Al4ZrSiO10 in Amm2
functional: HSE
remark: doubtful: the cell and its end members may not have kept one structure
formation energy referenced to the Cmcm phases of Al2SiO5 and Al2ZrO5: 23.44 meV atom⁻¹